First-principles data

HSE06 hybrid DFT predicts that the (110) surface of ZrRuIn in Cmcm (8.1 Å film) has a calculated bandgap energy of 0.00 eV.